Computed values

formula; space group; system; functional; remark; density of electronic states g(E) within roughly 0.4 eV on either side of the Fermi level [states/eV per atom]
tetragonal BaMg2AgIn; I4mm; -; MS-PBEl; -; 0.703
K2PtCl6-type K2RuBr6; -; Se at the Br position (SeBr), 1/24 substitution; DFT (r2SCAN); doubtful: the cells may be in different spin or electronic states, so their differences needn't come from the stated change; 0.291
L10 PdCd; -; neutral Cd vacancy (VCd), supercell of 32 atoms; DFT (PBEsol); -; 0.261
tetragonal YGa2Sb; P4/mmm; Sn at the Sb position (SnSb), 1/8 substitution; EV93; -; 0.386